Computed values

- 4H-silicon carbide, vacant Si site complexed with antisite C on the Si sublattice, on the hexagonal site of Si and the quasi-cubic site of Si, net spin 2 μB at charge -2 and 1 μB at charge -3: DFT-r2SCAN (remark: the spin is unsure; such values missed their lab check) emission width at 0 K (hole capture at charge -3) 0.33 eV
- monoclinic hafnium oxide [P2₁/c, no. 14], Zr at the Hf position complexed with Zr at the Hf position, net spin 0 μB at charge 0 and 1 μB at charge -1: DFT-r2SCAN (remark: one charge would lose its carrier to a band; the host also self-traps holes; such values missed their lab check) emission width at 0 K (hole capture at charge -1) 0.51 eV
- zincblende Si₀.₅Ge₀.₅, interstitial H complexed with a vacant Ge site, an ordered alloy, net spin 0 μB at charge -1 and 1 μB at charge -2: HISS (remark: the same atoms are lower as another defect; the spin is unsure; a lower electronic state was found; such values missed their lab check) emission width at 0 K (hole capture at charge -2) 0.03 eV
- wurtzite aluminum nitride, vanadium at the Al position, net spin 1 μB at charge +1 and 2 μB at charge 0: DFT-r2SCAN (remark: such values missed their lab check) emission width at 0 K (electron capture at charge +1) 0.62 eV, emission width at 0 K (hole capture at charge 0) 0.60 eV
- alpha-quartz silica, interstitial Cu complexed with B at the Si position, net spin 1 μB at charge -1 and 0 μB at charge -2, in a metastable form at charge -1: DFT-r2SCAN (remark: it has rearranged away from the named sites; one charge is never the lowest (negative U); such values missed their lab check) emission width at 0 K (electron capture at charge -1) 0.54 eV, emission width at 0 K (hole capture at charge -2) 0.53 eV